DFT results

formula  theory  central-atom-to-ligand B-Cl distance [Å]  central-atom-to-ligand B-O distance [Å]  q(B) of the central atom, IAO [e]  q_Bader(B), central atom [e]
gaseous BCl(OiPr)2  PBE0-D3(BJ)  1.780  1.345  0.51  2.29